Simulation summary

| Crystal | Space group | System | Theory | Mean outward NN displacement Δr around the defect [Å] | Largest atomic shift in the host crystal [Å] |
|---|---|---|---|---|---|
| Sr3Nb4O12 | Im-3 | neutral Sr-on-Nb antisite, 38-atom cell | r²SCAN | 0.278 | 0.663 |